DFT results

| crystal | case | theory | remark | Ir–C distance in the transition state, breaking bond [angstrom] | imaginary frequency of the transition state (magnitude, rigid slab) [cm⁻¹] | q$_{ads}$(TS), net Bader charge [e] | zero-point energy contribution to the forward activation barrier [eV] |
|---|---|---|---|---|---|---|---|
| reaction Ir(MeCp)(cod)* → Ir(MeCp)* + cod* on Ir(211) precovered with 5.5 H per nm² | 1.82 nm² cell, cod: 1,5-cyclooctadiene | rev-vdW-DF2 | the barrier may be far too high, as the path may not begin at the reactant's lowest pose; a lower path may have been missed | 2.40 | 52 | -0.35 | -0.14 |
| IrCl(CO)* → IrCl* + CO* on the (110) face of IrAl, Al/Ir-terminated, with 4.9 I nm⁻² preadsorbed | 1.02 nm² cell | rev-vdW-DF2 | - | 3.67 | 146 | -1.63 | -0.04 |